{"compound": "bare Ru(0001)", "system": "reaction ethanedithiol → C2H5S2* + H* (by C-H scission; ethanedithiol = 1,2-ethanedithiol), 1.01 nm² cell, gas at 10 Pa", "method": "transition-state theory on r²SCAN+rVV10", "remark": "this method missed its lab check on sticking probabilities; with estimated vibrations", "log10 of the prefactor of the reaction from the adsorbed state in s⁻¹ at 250 °C": 12.9, "log10(k/s⁻¹) from the adsorbed state at 250 °C": 8.7}
{"compound": "dissociative electron attachment to gas-phase VO₂F yielding VO₂⁻ + F", "method": "B2GP-PLYP-D3(BJ)//ωB97X-D3(BJ)", "remark": "not checked against measurements", "thermochemical threshold at 0 K [eV]": 4.35}
{"compound": "Si(100)-(2×1), with one H on each dimer atom", "system": "reaction Ru(PhEt)(Et-chd) → Ru(PhEt)* + Et-chd (Ru(PhEt)(Et-chd) = (1-ethyl-1,4-cyclohexadiene)(ethylbenzene)ruthenium), 1.18 nm² cell", "method": "r²SCAN+rVV10", "remark": "not checked against measurements; other bonds change too", "energy of the separated products relative to the separated reactants [eV]": -0.63}
{"compound": "wurtzite GaN", "space_group": "P6₃mc, No. 186", "system": "Rh interstitial, net spin moment: 2 μB for charge +1, 1 μB for charge 0", "method": "r2SCAN meta-GGA", "remark": "one vibration describes it poorly; such values missed their lab check", "Huang-Rhys parameter for charge state +1, from the relaxed geometry of charge state 0": 27, "accepting-mode phonon energy ħΩ for charge state +1, along the +1/0 configuration coordinate [meV]": 21, "accepting-mode phonon energy ħΩ for charge state 0, along the +1/0 configuration coordinate [meV]": 19, "FWHM at 0 K of the luminescence from hole capture by a centre of charge 0 [eV]": 0.29}
{"compound": "near-interfacial V_O in an amorphous HfO₂/Al₂O₃ bilayer, both layers amorphous", "system": "1.9 Å into the amorphous Al2O3 from interface 1, total charge 0, reaction: the O vacancy + H2 → 2 H on its cations", "method": "RPBE + transition-state theory with a kT/h prefactor", "remark": "one path at one site in one model; not checked against measurements", "log10 of the zero-point-energy-corrected forward reaction frequency in Hz (s⁻¹) at 125 °C": 3.5, "log10 of the zero-point-energy-corrected forward reaction frequency in Hz (s⁻¹) at 400 °C": 7.6, "log10 kr (s⁻¹, ZPE-corrected, T = 125 °C)": -9.4, "log10 kr (s⁻¹, ZPE-corrected, T = 400 °C)": -0.1}
{"compound": "V_O in amorphous In-Ga-Zn-O (In:Ga:Zn = 3:1:1 at. ratio)", "system": "EF at CBM, ½O₂ as reference state, 168-atom structure no. 3", "method": "HISS", "remark": "a learned potential made the glass; not checked against measurements; the highest saddle's energy is only estimated", "formation energy of the most stable site plus percolation barrier for migration, charge +2 [eV]": 4.29}
{"compound": "electron-induced dipolar dissociation of gaseous TiFCl₂ into Cl⁻ and TiFCl⁺", "method": "PBE0-D3(BJ)//ωB97X-D3(BJ)", "remark": "not checked against measurements; an electronic state is unsure", "thermochemical threshold at 0 K [eV]": 9.08}
{"compound": "gaseous Si(OMe)3(OtBu)", "system": "name: (tert-butoxy)trimethoxysilane", "method": "ωB97X-D3(BJ)", "length of the shortest bond between central Si and ligand O [angstrom]": 1.622, "longest center-to-ligand Si–O distance [angstrom]": 1.633, "smallest O–Si–O bond angle [°]": 107, "largest O–Si–O bond angle [°]": 115}
{"compound": "monoclinic HfO₂", "system": "N interstitial, net spin moment: 0 μB for charge +3, 1 μB for charge +2", "method": "HSE06 hybrid DFT", "remark": "such values missed their lab check", "PL FWHM (0 K, electron capture, initial charge +3) [eV]": 0.60}
{"compound": "the reaction NH3* → NH2* + H* on Ir(111) precovered with 1.2 (MeCp) per nm²", "system": "1.61 nm² cell", "method": "rev-vdW-DF2", "remark": "this method missed its lab check on clean surfaces' barriers", "energy barrier for the surface reaction from the adsorbed initial state [eV]": 1.24, "activation barrier for the back reaction starting from separately adsorbed products [eV]": 0.90}
{"compound": "tetragonal (P42/nmc) ZrO₂ doped with Y on 6.25% of the cation sites, with compensating vacancies on 1.56% and uncompensated vacancies on 1.56% of the O sites", "system": "zero stress, one Zr₃₀Y₂O₆₂ special quasirandom structure (SQS)", "method": "DFT-LDA", "remark": "not checked against measurements", "smallest pseudocubic lattice constant [angstrom]": 5.042, "intermediate axis length of the pseudocubic unit cell [angstrom]": 5.052, "max(apc, bpc, cpc) [angstrom]": 5.094}
{"compound": "interstitial H in amorphous In-Ga-Zn-O with an In:Ga:Zn atomic ratio of 4:2:3", "system": "168-atom cell, configuration 3", "method": "HISS", "remark": "a learned potential made the glass; the activation energy is too high, to judge by measurements; corrected for the glass's own relaxation", "long-range migration barrier from the lowest-energy site, charge state +1 [eV]": 1.51}
{"compound": "isolated neutral Cr–Ga atom pair", "system": "lowest state found, a positive value means Ga is the positive end of the dipole", "method": "scalar-relativistic r²SCAN", "permanent dipole moment (PDM) at R = 0.25 Å [D]": -1.67, "permanent dipole moment (PDM) at R = 0.3 Å [D]": -0.71, "permanent dipole moment (PDM) at R = 0.35 Å [D]": -2.22, "permanent dipole moment (PDM) at R = 0.4 Å [D]": -3.17, "permanent dipole moment (PDM) at R = 0.45 Å [D]": -3.52, "permanent dipole moment (PDM) at R = 0.5 Å [D]": -2.94}
{"compound": "the gas-phase ion-pair formation e⁻ + SnCl(NH2)3 → Sn(NH2)3⁺ + Cl⁻ + e⁻", "method": "PBE0-D3(BJ)//ωB97X-D3(BJ)", "remark": "not checked against measurements; a structure keeps a stray imaginary mode", "thermochemical threshold at 0 K [eV]": 6.95}
{"compound": "interstitial O in amorphous InGaZnO4", "system": "at a site where it rests at charge 0 as a peroxide ion, with O bonded to Ga at 1.84 Å, In at 2.18 Å, and O bonded to Zn at 1.98 Å, Zn at 2.02 Å, Fermi level at the conduction band minimum, against ½O2", "method": "HSE06 (relaxed in HSE06)", "remark": "a learned potential made the glass; not checked against measurements, and a related check on crystals missed; one site in one model", "energy required to form the defect in charge state 0 [eV]": 1.03, "energy required to form the defect in charge state -1 [eV]": 0.35, "energy required to form the defect in charge state -2 [eV]": -1.01}
{"compound": "post-reaction complex for the gas-phase ligand metathesis Ga(CH₃)₃ + SiH₂I₂ → Ga(CH₃)₂I + SiH₂ICH₃", "system": "spin multiplicity 1", "method": "PBE0-D3(BJ)//ωB97X-D3(BJ)", "remark": "not checked against measurements", "ΔH_298 with respect to the isolated reactants [kJ mol⁻¹]": -122.7}